InSbTe3 (Pnma, No. 62), 2D form, 4-layer by rVV10 → mean electron effective mass 0.38 electron masses
thortveitite-type In2Ge2O7 (C2/m, No. 12), Cu-for-Ge substitution, on 1 of 6 sublattice sites by r²SCAN+rVV10 → substitution energy 6.53 eV
Al2PdFe2B2(100) surface (Cmmm, No. 65), 5.8 Å thick film by HISS → density of states within about 0.2 eV of the Fermi level 0.168 states/eV per atom, spin polarisation near the Fermi level 12.13 %, largest spin moment on one atom 2.627 μB
CrCuAl (P4/nmm), Ga substituting for Al, 1 in 8 by r²SCAN+SOC → density of states within about 0.4 eV of the Fermi level 0.406 states/eV per atom
BiTeS(001) surface (C2/m, No. 12), 5.6 Å thick film by GGA-PBEsol → mean distance to the nearest neighbour 2.560 Å, distance between the film's outermost nuclei 2.596 Å, shortest distance between two atoms 2.490 Å
IrMg4Ca (Pmma, No. 51), neutral missing Ir atom, 24-atom simulation cell, with respect to the elemental phases by HSE (remark: doubtful: it includes the strain energy of another functional's geometry) → formation energy 1.82 eV
alpha-V2O5, Mn-for-vanadium substitution, 12.5% Mn doping by r²SCAN0 → calculated gap between filled and empty levels 4.424 eV, net spin moment of the cell 2 μB, largest spin moment on one atom 2.649 μB
AlB2-type ZrB2, Sb-for-Zr substitution, 4.17% Sb doping by r²SCAN → density of states within about 0.4 eV of the Fermi level 0.119 states/eV per atom
AlIn2N2As (Imm2, No. 44), neutral missing Al atom, 30-atom supercell by r²SCAN → density of states within about 0.4 eV of the Fermi level 0.100 states/eV per atom
ScPdP (P-62m), (10-10) surface, 11.3 Å film by r²SCAN+SOC (remark: doubtful: it includes the strain energy of another functional's geometry) → surface energy 1.78 J/m²
AlInAsSb (R3m, No. 160), neutral missing As atom (next to 3 Al and 1 In), 32-atom supercell by HSE03 → calculated gap between filled and empty levels 0.000 eV
Ni4Co4FeMn (Pmm2, No. 25) by HSE (remark: doubtful: it relaxed to a cell whose proportions differ from the given one's by over 8%) → density of states within about 0.4 eV of the Fermi level 0.326 states/eV per atom, spin polarisation near the Fermi level -31.53 %, largest spin moment on one atom 3.926 μB, energy of mixing from MnFe5Ni4 and MnCo5Ni4 in the Pmmm structure 33.67 meV/atom
LaSr2SbO6 (P21/c, No. 14), neutral missing Sr atom, 40-atom supercell by optB88-vdW → net spin moment of the cell 2 μB, largest spin moment on one atom 0.225 μB
Al5CuRh6(010) surface (Cmmm, No. 65), 18.8 Å thick film by SOGGA (remark: doubtful: it includes the strain energy of another functional's geometry) → surface energy 2.49 J/m²
SrMg3Hf2Zr2Sb8 (C2/m) by r²SCAN (remark: doubtful) → density of states within about 0.4 eV of the Fermi level 0.257 states/eV per atom
Al2PtIrMg4 (P-6m2, No. 187), Zn-for-Pt substitution, on 1 of 4 sublattice sites by r²SCAN+SOC → substitution energy 2.37 eV